First-principles data

SCAN run on ZrGeO4 (space group Cmmm) finished: ΔHf = -2.73 eV per atom
RPA@r2SCAN run on CaCuPH (space group P63mc, no. 186) finished: ΔHf = -0.51 eV per atom
rVV10 run on As5P3 (space group P1), P1 order with 58% unlike pairs finished: ΔHf = 0.04 eV per atom
GGA-PBEsol run on Ba2CaF6 (space group I4/mmm, no. 139) finished: ΔHf = -3.77 eV per atom
r2SCAN+D3(BJ) run on TlGaCl6 (space group C2) finished: ΔHf = -1.11 eV per atom
HSE06 run on ordered LaRh2Ga0.5Al1.5 (space group P-4m2, no. 115) finished: ΔHf = -1.06 eV per atom
N12 run on InGa5P2Bi4 (space group P3m1) finished: ΔHf = 0.06 eV per atom
GGA-PBEsol run on Co2Rh3Al3 (space group P4/mmm, no. 123) finished: ΔHf = -0.59 eV per atom